rhombohedral SbAs3 in R3m; r²SCAN+rVV10; Sb 5s projected DOS at the Fermi level (states/eV per Sb atom): 0.019; Sb 5p projected DOS at the Fermi level (states/eV per Sb atom): 0.057; As 4s projected DOS at the Fermi level (states/eV per As atom): 0.018; As 4p projected DOS at the Fermi level (states/eV per As atom): 0.074
triclinic CsNH2 in P1; r²SCAN shifted to the HSE06 gap; lowest photon energy with direct absorption coefficient α_dir ≥ 1 μm⁻¹: 3.28 eV; computed blueshift of the absorption onset from the bandgap: 0.18 eV; lowest photon energy with direct absorption coefficient α_dir ≥ 10 μm⁻¹: 4.95 eV; direct absorption coefficient at 589 nm: 0.00 per μm; ideal solar cell efficiency for a 0.5 μm thick absorber with direct absorption only: 2.1 %
tetragonal VNiRuGe in I-4m2; r2SCAN meta-GGA; Im ε_inter at ħω = 0.5 eV: 48; Im ε_inter at ħω = 0.75 eV: 54; Im ε_inter at ħω = 1 eV: 38; Im ε_inter at ħω = 1.25 eV: 42; Im ε_inter at ħω = 1.5 eV: 31; Im ε_inter at ħω = 2 eV: 30
monoclinic Ba4Pd2Zn in Cm; r2SCAN meta-GGA; average Bader charge of Ba: 0.99 e; average Bader charge of Pd: -1.46 e; average Bader charge of Zn: -1.05 e
orthorhombic LaRh2Ga5 in Immm; r2SCAN meta-GGA; average volume per atom: 18 Å3/atom
orthorhombic Mg3Hf2In3 in Pmmm; r2SCAN meta-GGA; Hf 5d projected DOS at the Fermi level (states/eV per Hf atom): 0.95; In 5s projected DOS at the Fermi level (states/eV per In atom): 0.014; In 5p projected DOS at the Fermi level (states/eV per In atom): 0.16
C34H42Cl2N2 in P-1; r²SCAN+rVV10; shortest H–N distance: 1.02 Å; shortest C–H distance: 1.08 Å; shortest C–C bond length: 1.39 Å; shortest C–N distance: 1.46 Å; shortest C–Cl distance: 1.74 Å
orthorhombic ZnVO(AsO4) in Pnma; r2SCAN meta-GGA; average volume per atom: 13 Å3/atom
KMnScTe3 in Cmcm; r²SCAN+rVV10; Mn-projected spin moment magnitude from a calculation with spin-orbit coupling: 4.17 μ_B
SrRh2B2N in I4/mmm; r2SCAN meta-GGA; number of 4d electrons per rhodium atom in filled states: 8.3; centre of gravity of the occupied Rh 4d states with respect to the Fermi energy: -2.38 eV; number of 2p electrons per boron atom in filled states: 2.1; centre of gravity of the occupied B 2p states with respect to the Fermi energy: -4.52 eV; number of 2p electrons per nitrogen atom in filled states: 4.3; centre of gravity of the occupied N 2p states with respect to the Fermi energy: -5.19 eV
Y4Ge2C in Cmce; r2SCAN meta-GGA; DOS at the Fermi level: 0.053 per eV per atom
monoclinic Ba3Sr4Ca3 in Pm; r2SCAN meta-GGA; DOS at the Fermi level: 0.73 per eV per atom
ZnGa2GeN4 in I-42m; r2SCAN meta-GGA; conduction-band effective mass: 0.19 m_e
orthorhombic Ta3Ru4Sn in Pmmm; r2SCAN meta-GGA; computed energy gap: 0.0 eV
Ag4Sb3Te8 in C2/m; r²SCAN+rVV10; number of 4d electrons per silver atom in filled states: 9.8; centre of gravity of the occupied Ag 4d states with respect to the Fermi energy: -4.38 eV; number of 5s electrons per antimony atom in filled states: 1.9; centre of gravity of the occupied Sb 5s states with respect to the Fermi energy: -9.19 eV; number of 5p electrons per antimony atom in filled states: 2.8; number of 5s electrons per tellurium atom in filled states: 1.9
tetragonal Y2Ni2Rh5Zn in P4/mbm; r2SCAN meta-GGA; hyperbolic spectral bandwidth Δ(ħω): 0.00 eV; average interband ε₂ between 800 and 2500 nm: 63
trigonal Sc3ZrSn2C2 in P3m1; r2SCAN meta-GGA; bulk modulus B_0: 109 GPa
Sc2Rh6P in Fm-3m; r2SCAN meta-GGA; unscreened Drude plasma frequency ħω_p: 4.30 eV; energy of the lowest plasmon mode: 10.48 eV; solar absorptance of an opaque sample: 42 %; luminous transmittance of a 10 nm thick film: 17 %; average interband ε₂ between 800 and 2500 nm: 25
orthorhombic Zr2BrCl5 in Amm2; r²SCAN+rVV10 shifted to the HSE06 gap; refractive index along the a axis at 589 nm: 1.12; index of refraction along b at a wavelength of 589 nm: 1.93; n (E ∥ c, λ = 589 nm): 1.97
Ni3IrB2 in C2/m; r2SCAN meta-GGA; unscreened Drude plasma frequency ħω_p: 4.00 eV; lowest bare plasma energy over all polarisations: 2.98 eV; energy of the lowest plasmon mode: 23.08 eV; Q_LSP (−ε′/ε″) at 633 nm: 0.17; solar absorptance of an opaque sample: 41 %; luminous transmittance of a 10 nm thick film: 27 %
monoclinic Ba6PtAg2 in P21/c; r2SCAN meta-GGA (remark: metallic, and in good metals electrons carry most of the heat); B/G: 2.46; longitudinal sound velocity v_L: 2.11 km/s; transverse acoustic velocity: 1.08 km/s; mean sound velocity v_m: 1.21 km/s; Debye temperature θ_D: 101 K; theoretical minimum κ_L: 0.19 W/(m K)
monoclinic YMgFe in C2/m; r2SCAN meta-GGA; electric field gradient V_zz at Y: -3.18 ×10²¹ V/m²; Y quadrupolar asymmetry parameter η_Q: 0.73; electric field gradient V_zz at Mg: -0.99 ×10²¹ V/m²; Mg quadrupolar asymmetry parameter η_Q: 0.80; unsigned quadrupole coupling constant (QCC) of Mg: 4.78 MHz; maximum magnesium nuclear quadrupole resonance (NQR) frequency: 1.31 MHz
BaMg4Ag in Pmma; r2SCAN meta-GGA; σ_abs/V for a small spherical nanoparticle in water at λ = 400–700 nm: 20 μm²/μm³; σ_abs/V for a small spherical nanoparticle in water at λ = 700–1350 nm: 5.0 μm²/μm³
tetragonal Ca2Pt3AgSn4 in P-4m2, 119Sn nuclear gamma resonance (NGR) spectrum; r2SCAN meta-GGA; average Mössbauer isomer shift (IS) referenced to CaSnO3 or SnO2: 1.68 mm/s
monoclinic Ni2CoSe4 in C2/m; r2SCAN meta-GGA; DOS at the Fermi level: 0.37 per eV per atom
triclinic KAgIBr6 in P1; HSE06 hybrid DFT; computed minimum vertical gap between the valence and conduction bands: 1.06 eV; computed energy gap including spin-orbit interaction: 1.00 eV
monoclinic C10H18N2O8Zn in P21/c; r²SCAN+rVV10; unsigned quadrupole coupling constant (QCC) of Zn: 9.89 MHz; maximum zinc nuclear quadrupole resonance (NQR) frequency: 2.94 MHz
cubic KLi3Ni4F12 in Im-3; HSE06 hybrid DFT; highest Ni on-site moment magnitude within atom-centered spheres: 1.76 μ_B
cubic HfMoCr4 in F-43m; r2SCAN meta-GGA; unscreened Drude plasma frequency ħω_p: 4.01 eV; energy of the lowest plasmon mode: 10.33 eV; solar absorptance of an opaque sample: 37 %; luminous transmittance of a 10 nm thick film: 8 %; average interband ε₂ between 800 and 2500 nm: 36
triclinic C13H15AlN2 in P-1; r²SCAN+SOC; spin splitting ΔE_VB: 0.00 meV; valence-band spin-splitting coefficient α: 0.00 eV Å; energy separation of the spin-split conduction bands: 0.00 meV; CB spin-splitting coefficient α: 0.00 eV Å
monoclinic RbSeO2Cl in P21/m; r2SCAN meta-GGA; average volume per atom: 24 Å3/atom
henmilite (Ca2Cu[B(OH)4]2(OH)4); HSE06 hybrid DFT; computed energy gap: 4.4 eV